{"formula": "MnNi5P", "sg": "P4/mmm, #123", "case": "neutral phosphorus antisite on the manganese site, calculated in a cell of 28 atoms", "xc": "TM", "electronic density of states near the Fermi level (within about 0.4 eV) [states/eV per atom]": 0.562, "spin polarization ratio near the Fermi energy [%]": 18.89, "net spin magnetization integrated over the cell [μ_B]": 13.92, "largest atomic spin magnetic moment [μ_B]": 3.643}
{"formula": "Y6Al2O", "sg": "Fm-3m", "case": "Ge substituting for Al, 12.5% Ge", "xc": "HSE06", "electronic density of states near the Fermi level (within about 0.4 eV) [states/eV per atom]": 0.766}
{"formula": "SiSn", "sg": "Fmmm, #69", "case": "neutral tin antisite on the silicon site, calculated in a cell of 48 atoms", "xc": "mBEEF", "electronic density of states near the Fermi level (within about 0.4 eV) [states/eV per atom]": 0.081}
{"formula": "Co", "sg": "Fm-3m", "case": "W substituting for Co, 1 in 27", "xc": "PBEsol", "electronic density of states near the Fermi level (within about 0.4 eV) [states/eV per atom]": 1.196, "spin polarization ratio near the Fermi energy [%]": -53.73, "largest atomic spin magnetic moment [μ_B]": 1.672}
{"formula": "Ag5Cu4", "sg": "C2/m, #12", "case": "platinum-on-silver substitution (site 2 of 3), 1 out of 20", "xc": "HSE06", "electronic density of states near the Fermi level (within about 0.4 eV) [states/eV per atom]": 0.248}
{"formula": "Co2NiCu3", "sg": "P3m1, #156", "xc": "OFR2", "electronic density of states near the Fermi level (within about 0.4 eV) [states/eV per atom]": 0.800, "spin polarization ratio near the Fermi energy [%]": -43.94, "largest atomic spin magnetic moment [μ_B]": 1.683}
{"formula": "Hf2NbAl", "sg": "Cmcm, #63", "case": "neutral hafnium self-interstitial, calculated in a cell of 32 atoms", "xc": "PBEsol", "electronic density of states near the Fermi level (within about 0.4 eV) [states/eV per atom]": 0.894}
{"formula": "BaCaTa2O6", "sg": "P4/mmm", "xc": "PBEsol", "electronic density of states near the Fermi level (within about 0.4 eV) [states/eV per atom]": 0.251}
{"formula": "MoFeRh14", "sg": "P4/mmm, #123", "case": "palladium-on-rhodium substitution (site 2 of 5), 1 out of 28", "xc": "r²SCAN", "remark": "doubtful", "electronic density of states near the Fermi level (within about 0.4 eV) [states/eV per atom]": 1.081, "spin polarization ratio near the Fermi energy [%]": 1.14, "net spin magnetization integrated over the cell [μ_B]": 7.27, "largest atomic spin magnetic moment [μ_B]": 3.430}
{"formula": "Nb2CuSn", "sg": "P4/mmm, #123", "case": "neutral vacancy on the niobium sublattice, calculated in a cell of 32 atoms", "xc": "PBEsol", "electronic density of states near the Fermi level (within about 0.4 eV) [states/eV per atom]": 0.560}
{"formula": "Fe7Co", "sg": "I4/mmm, #139", "case": "platinum-on-iron substitution (site 1 of 3), 1 out of 28", "xc": "BEEF-vdW", "electronic density of states near the Fermi level (within about 0.4 eV) [states/eV per atom]": 0.761, "spin polarization ratio near the Fermi energy [%]": 3.34, "net spin magnetization integrated over the cell [μ_B]": 73.79, "largest atomic spin magnetic moment [μ_B]": 2.583}
{"formula": "NbRuNiAl", "sg": "I-4m2", "xc": "HSE12s", "electronic density of states near the Fermi level (within about 0.4 eV) [states/eV per atom]": 0.181}
{"formula": "Ta5MoMn2Ga4C4", "sg": "P3m1, #156", "case": "intermediate pair", "xc": "HSE06", "electronic density of states near the Fermi level (within about 0.4 eV) [states/eV per atom]": 0.300, "spin polarization ratio near the Fermi energy [%]": -18.72, "net spin magnetization integrated over the cell [μ_B]": 11.27, "largest atomic spin magnetic moment [μ_B]": 2.977}
{"formula": "Ti3TaC", "sg": "C2/m, #12", "case": "neutral vacancy on the tantalum sublattice, calculated in a cell of 30 atoms", "xc": "AM05", "electronic density of states near the Fermi level (within about 0.4 eV) [states/eV per atom]": 1.029}
{"formula": "Pd2NiSi4", "sg": "C2/m", "xc": "HSE06", "electronic density of states near the Fermi level (within about 0.4 eV) [states/eV per atom]": 0.281}
{"formula": "D022 VPd3", "sg": "I4/mmm", "case": "Ag substituting for Pd (site 1 of 2), 1 in 24", "xc": "HSE12s", "electronic density of states near the Fermi level (within about 0.4 eV) [states/eV per atom]": 0.405, "spin polarization ratio near the Fermi energy [%]": 3.25, "largest atomic spin magnetic moment [μ_B]": 2.212}
{"formula": "A15 Nb3Sn", "sg": "Pm-3n, #223", "case": "titanium-on-tin substitution, 1 out of 8", "xc": "HSE06", "electronic density of states near the Fermi level (within about 0.4 eV) [states/eV per atom]": 0.870}
{"formula": "L12 TiPd3", "sg": "Pm-3m", "case": "Na substituting for Ti, 11.1% Na", "xc": "PBEsol", "remark": "doubtful: the average over energy may be far from the value at the Fermi level itself, and can even change the other way", "electronic density of states near the Fermi level (within about 0.4 eV) [states/eV per atom]": 0.419}
{"formula": "Y4Zn3In", "sg": "R-3m, #166", "case": "neutral helium interstitial, calculated in a cell of 32 atoms", "xc": "SOGGA", "electronic density of states near the Fermi level (within about 0.4 eV) [states/eV per atom]": 0.751}
{"formula": "V2MoAl", "sg": "P42/mmc", "xc": "rVV10", "electronic density of states near the Fermi level (within about 0.4 eV) [states/eV per atom]": 1.222}
{"formula": "Y6RuSb2", "sg": "P-62m", "case": "neutral Y vacancy (12-fold site), 27-atom cell", "xc": "r²SCAN", "electronic density of states near the Fermi level (within about 0.4 eV) [states/eV per atom]": 0.861}
{"formula": "PtPdNi4", "sg": "F-43m, #216", "xc": "r2SCAN+rVV10", "electronic density of states near the Fermi level (within about 0.4 eV) [states/eV per atom]": 1.352, "spin polarization ratio near the Fermi energy [%]": -74.96, "largest atomic spin magnetic moment [μ_B]": 0.786}
{"formula": "ScPt9Sn2", "sg": "P4/mmm, #123", "xc": "rVV10", "electronic density of states near the Fermi level (within about 0.4 eV) [states/eV per atom]": 0.478}
{"formula": "V2W3CN4", "sg": "P3m1, #156", "case": "neutral vacancy on the tungsten sublattice (site 3 of 3), calculated in a cell of 40 atoms", "xc": "r2SCAN+SOC", "electronic density of states near the Fermi level (within about 0.4 eV) [states/eV per atom]": 0.199}
{"formula": "Ti3PtSe6", "sg": "R-3", "case": "neutral Pt-on-Se antisite, 30-atom cell", "xc": "TM", "remark": "doubtful: the average over energy may be far from the value at the Fermi level itself, and can even change the other way", "electronic density of states near the Fermi level (within about 0.4 eV) [states/eV per atom]": 0.527}
{"formula": "ScTe", "sg": "P63/mmc, #194", "xc": "mTASK", "electronic density of states near the Fermi level (within about 0.4 eV) [states/eV per atom]": 0.574}
{"formula": "D022 NbAl3", "case": "rhodium-on-aluminum substitution (site 2 of 2), 1 out of 27", "xc": "GAM", "electronic density of states near the Fermi level (within about 0.4 eV) [states/eV per atom]": 0.352}
{"formula": "Nb2VCN2", "sg": "Pm, #6", "xc": "HSE06", "electronic density of states near the Fermi level (within about 0.4 eV) [states/eV per atom]": 0.368}
{"formula": "In2SnGeTe4", "sg": "P2/m, #10", "case": "silicon-on-germanium substitution, 1 out of 4", "xc": "HSE06", "electronic density of states near the Fermi level (within about 0.4 eV) [states/eV per atom]": 0.347}
{"formula": "MnWN2", "sg": "P63/mmc", "case": "neutral Mn vacancy, 32-atom cell", "xc": "r²SCAN", "electronic density of states near the Fermi level (within about 0.4 eV) [states/eV per atom]": 0.226, "spin polarization ratio near the Fermi energy [%]": 77.35, "net spin magnetization integrated over the cell [μ_B]": 33.02, "largest atomic spin magnetic moment [μ_B]": 4.239}
{"formula": "HfW3N2", "sg": "P4mm, #99", "case": "bismuth-on-tungsten substitution (site 3 of 3), Bi doping level: 8.33%", "xc": "r²SCAN", "electronic density of states near the Fermi level (within about 0.4 eV) [states/eV per atom]": 0.293}
{"formula": "BaSrRhO3", "sg": "C2/m, #12", "xc": "HSE06", "electronic density of states near the Fermi level (within about 0.4 eV) [states/eV per atom]": 0.268}